First-principles data

rev-vdW-DF2 predicts that the reaction Ru(C6H6)(chd)* → Ru(cyclo[CCHCHCHCHCH])(chd)* + H* on Al-terminated RuAl(100) precovered with 6.2 CH3 per nm² (1.61 nm² cell, chd: 1,3-cyclohexadiene) (remark: the barrier may be too high, as the path starts above the reactants' lowest state) has a length of the breaking C-H bond in the transition state of 1.55 Å, an imaginary frequency of the transition state (magnitude, rigid slab) of 1194 cm^-1, a q_Bader(ads) at the TS of -1.36 e and a zero-point energy correction to the forward activation energy of -0.22 eV. rev-vdW-DF2 gives (CH₃)₂NNH₂* → CH₃N(CH₂)NH₂* + H* on Ru(0001) at an hfac precoverage of 1.3 nm⁻² (1.59 nm² cell, hfac: hexafluoroacetylacetonate) a length of the breaking C-H bond in the transition state of 1.43 Å, an imaginary frequency of the transition state (magnitude, rigid slab) of 898 cm^-1, a q_Bader(ads) at the TS of 0.17 e and a zero-point energy correction to the forward activation energy of -0.16 eV. rev-vdW-DF2 gives the reaction IrCp(CO)2* → Ir(cyclo[CCHCHCHCH])(CO)2* + H* on Ir(211) precovered with 5.5 H per nm² (supercell area of 1.82 nm²) a length of the breaking C-H bond in the transition state of 1.59 Å, an imaginary frequency of the transition state (magnitude, rigid slab) of 827 cm^-1, a q_Bader(ads) at the TS of -0.15 e and a zero-point energy correction to the forward activation energy of -0.16 eV. rev-vdW-DF2 gives the reaction CH3CCH* → CH2CCH* + H* on Rh(100) a length of the breaking C-H bond in the transition state of 1.51 Å, an imaginary frequency of the transition state (magnitude, rigid slab) of 836 cm^-1, a q_Bader(ads) at the TS of -0.30 e and a zero-point energy correction to the forward activation energy of -0.14 eV. rev-vdW-DF2 gives the reaction ScCp3* → Sc(cyclo[CCHCHCHCH])Cp2* + H* on Al/Sc-terminated Al3Sc(111) precovered with 3.4 C2H5 per nm² (supercell area of 2.03 nm²) (remark: the surface itself rearranges; the layer rearranges into a higher form than its reference, and a lower one may exist) a length of the breaking C-H bond in the transition state of 1.64 Å, an imaginary frequency of the transition state (magnitude, rigid slab) of 755 cm^-1, a q_Bader(ads) at the TS of -1.05 e and a zero-point energy correction to the forward activation energy of -0.18 eV.